Calculated properties

Stillinger-Weber (force field) run on CdZn₃S₂Se₂ (Pmm2, No. 25) finished: bulk modulus = 70 GPa
rev-vdW-DF2 run on GeAs₂Te₄ (R3̄m, No. 166), R3̄m configuration, 20% heteroatomic pairs finished: formation energy = -0.04 eV per atom
DFT-PBEsol run on Fe₂Co₃Pd₄ (C2/m, No. 12) finished: net magnetic moment = 1.38 μB per atom
MACE-MPA-0+D3(BJ) (machine-learned potential) run on HgIn₄As₄S (R3m, No. 160) (remark: without LO-TO splitting) finished: highest zone-center phonon frequency = 281 cm⁻¹
DFT (r2SCAN) run on Ti₂CoPt₂CuAl₂ (P4̄m2, No. 115), sheared by +1.5% between the [001] and [100] axes (remark: not the ground state) finished: density of states within about 0.2 eV of the Fermi level = 0.274 states/eV per atom, spin polarisation near the Fermi level = 10.35 %, largest spin moment on one atom = 1.712 μB
HSEsol run on Sc5Sb4S (I4/m) finished: volume = 23.0 Å³ per atom
DFT (r2SCAN) run on BaZn₂O₃ (Immm, No. 71) finished: transverse speed of sound in a polycrystal = 2.908 km/s, elastic Debye temperature = 408.9 K
PBEsol+SOC run on YAg₂Al₂ (I4/mmm, No. 139) finished: formation energy = -0.33 eV per atom
hybrid DFT (HSE06) run on Ga₂STe₂ (Imm2, No. 44) finished: calculated smallest direct gap = 2.425 eV
r²SCAN-L run on La₂AgAuO₄ (P1̄, No. 2), -1% axial strain in the [010] direction finished: mean electron effective mass = 0.65 electron masses
DFT-PBEsol run on zincblende MgSe, biaxial ε∥ = +3%, (001) plane finished: volume = 26.5 Å³ per atom
MACE-MPA-0 (machine-learned potential) run on BaHg4Sb2 (C2/m) finished: lowest optical phonon at the zone centre (negative if imaginary) = 12.32 cm⁻¹
optB88-vdW run on Ti₂TaRu₃ (Cmmm, No. 65) finished: density of states within about 0.2 eV of the Fermi level = 0.714 states/eV per atom
DFT-PBEsol run on Mo5CrN6 (C2/m) finished: lowest optical phonon at the zone centre (negative if imaginary) = -209.2 cm⁻¹
DFT (r2SCAN) run on Ba₃ZrHf₂O₉ (P4/mmm, No. 123), at 3 GPa finished: volume = 14.3 Å³ per atom
rev-vdW-DF2 run on HfTiZr₄Si₄ (P4/m, No. 83), biaxial ε∥ = -2%, (001) plane finished: density of states within about 0.2 eV of the Fermi level = 0.915 states/eV per atom